{"compound": "Ba2ZnSeO6", "space_group": "Fm-3m, cubic", "method": "HSE", "calculated smallest direct gap [eV]": 1.417}
{"compound": "zincite (zinc oxide)", "system": "biaxially strained by -0.8% in the (11-20) plane", "method": "DD-r2SCANH", "calculated smallest direct gap [eV]": 2.817, "expt.": "unstrained ZnO (wurtzite, P63mc): band gap 3.37 eV"}
{"compound": "ordered NaIn0.5Ga0.5H2", "space_group": "Amm2, orthorhombic", "method": "GGA-PBEsol", "calculated smallest direct gap [eV]": 1.022}
{"compound": "ZnHfO3", "space_group": "R-3, rhombohedral", "method": "WC", "calculated smallest direct gap [eV]": 4.113}
{"compound": "Ba2AuAlO4", "space_group": "P4/mmm", "method": "HSE", "calculated smallest direct gap [eV]": 3.176, "median energy of the optical transitions [eV]": 9.050}
{"compound": "ordered Mg0.5Cd0.5S0.25Te0.75", "space_group": "Cm, monoclinic", "system": "biaxially strained by -2.4% in the (001) plane", "method": "GGA-PBEsol", "calculated smallest direct gap [eV]": 1.137}
{"compound": "ordered Ga0.5Al0.5P0.5Sb0.5", "space_group": "P-4m2, tetragonal", "system": "at 3 GPa", "method": "MN15", "calculated smallest direct gap [eV]": 2.249}
{"compound": "Cs2Al2N2S", "space_group": "C2/m, monoclinic", "method": "DFT-LDA", "calculated smallest direct gap [eV]": 1.248}